Simulation summary

- BaZn3Al intermetallic (I4mm, #107): PET-OMat-S (machine-learned potential) lowest zone-center optical phonon frequency (negative if imaginary) 59.32 cm^-1
- scandium zinc germanide ScZn2Ge (P4/mmm, #123): PBEsol lowest zone-center optical phonon frequency (negative if imaginary) 113.4 cm^-1, ρab (phonon-limited, 300 K) 8.851 μΩ-cm, c-axis resistivity due to electron-phonon scattering at 300 K 11.81 μΩ-cm, electron-phonon coupling constant λ 0.272, electronic mean free path ℓ at 300 K 13.96 nm
- TaNb3C2P2 (P3m1, #156): PBEsol lowest zone-center optical phonon frequency (negative if imaginary) 113.2 cm^-1
- MgScZr (P3m1): PET-MAD-S 1.6 (machine-learned potential) lowest zone-center optical phonon frequency (negative if imaginary) 98.79 cm^-1
- BaCaCu intermetallic (P4/nmm, #129): HSE06 lowest zone-center optical phonon frequency (negative if imaginary) 28.32 cm^-1
- VRhZn (P4/nmm), -2% biaxial strain in the (001) plane: PBEsol lowest zone-center optical phonon frequency (negative if imaginary) 88.84 cm^-1
- cobalt bismuth selenide CoBiSe (Pmn21, #31): PET-OMat-S (machine-learned potential) lowest zone-center optical phonon frequency (negative if imaginary) 76.59 cm^-1
- In3Ga5P2As6 (R3m, #160), biaxial ε∥ = +1.6%, (0001) plane: PBEsol lowest zone-center optical phonon frequency (negative if imaginary) 26.29 cm^-1
- Ta2Nb2CN (P3m1, #156), biaxial ε∥ = +2%, (11-20) plane: PET-OMat-S (machine-learned potential) lowest zone-center optical phonon frequency (negative if imaginary) 46.90 cm^-1
- Na3ClBr2 (P-3m1): PBEsol+SOC lowest zone-center optical phonon frequency (negative if imaginary) 61.44 cm^-1
- SiSSe (Ima2, #46), pressure: 4 GPa: rVV10 lowest zone-center optical phonon frequency (negative if imaginary) 102.7 cm^-1
- Ge4AsP3 (I4mm, #107): r2SCAN lowest zone-center optical phonon frequency (negative if imaginary) 79.11 cm^-1
- V2Cr3 intermetallic (I4/mmm, #139), biaxial ε∥ = -1%, (110) plane: r2SCAN lowest zone-center optical phonon frequency (negative if imaginary) 126.8 cm^-1
- dolomite CaMgC2O6, +1.5% [0001] uniaxial strain: PBEsol lowest zone-center optical phonon frequency (negative if imaginary) 147.2 cm^-1, average κL at 300 K 6.694 W/m·K, phonon thermal conductivity perpendicular to the c-axis at 300 K 7.106 W/m·K, κL,c(300 K) 5.870 W/m·K, mean phonon thermal conductivity κph at 300 K, excluding phonon-isotope scattering 6.735 W/m·K [experiment: unstrained CaMgC2O6 (dolomite, R-3): thermal conductivity 5.5 W/(m K) (polycrystal, 298 K), thermal conductivity 4.7 W/(m K) (single crystal, in the basal plane, 298 K), thermal conductivity 4.3 W/(m K) (single crystal, along c, 298 K)]
- zinc molybdenum oxide Zn3MoO6 (R3, #146): PBEsol lowest zone-center optical phonon frequency (negative if imaginary) 64.48 cm^-1, orientationally averaged electronic relative permittivity εr,∞ 6.307, long-wavelength refractive index n∞ averaged over polarisation directions 2.511, refractive index difference ne − no -0.101
- MgBe3S2Te2 (Amm2): PBEsol lowest zone-center optical phonon frequency (negative if imaginary) 54.06 cm^-1
- VW2MoSi8 (Pmmm): PBEsol lowest zone-center optical phonon frequency (negative if imaginary) 150.8 cm^-1, electron-phonon coupling constant λ 0.190, electronic mean free path ℓ at 300 K 10.81 nm
- BaCaAg2Sn2 intermetallic (Imm2, #44): r2SCAN lowest zone-center optical phonon frequency (negative if imaginary) 49.18 cm^-1
- Zr6Ta3Ir2Rh (Cmmm): PET-OMAD-S (machine-learned potential) lowest zone-center optical phonon frequency (negative if imaginary) 43.95 cm^-1
- pyrite-type MgO2, biaxial ε∥ = -4.5%, (001) plane: PBEsol lowest zone-center optical phonon frequency (negative if imaginary) 197.6 cm^-1
- Hg4SSeTe2 (P-42m, #111): PET-MAD-S 1.6 (machine-learned potential) lowest zone-center optical phonon frequency (negative if imaginary) 22.24 cm^-1
- tantalum arsenide TaAs (I41md, #109), sheared by +3% between the [001] and [110] axes: vdW-DF2 lowest zone-center optical phonon frequency (negative if imaginary) 107.2 cm^-1
- Cd5S2Se3 (R3m, #160), biaxial ε∥ = -1%, (0001) plane: Stillinger-Weber (force field) lowest zone-center optical phonon frequency (negative if imaginary) 44.53 cm^-1
- silver indium selenide AgInSe (Cmcm, #63), with the lattice vectors of KInSe: PET-MAD-S 1.6 (machine-learned potential) lowest zone-center optical phonon frequency (negative if imaginary) -74.71 cm^-1